Calculated properties

Task: estimate the DFT-r2SCAN result for CuP2Se (C2/m).
Answer: calculated energy band gap 0.09 eV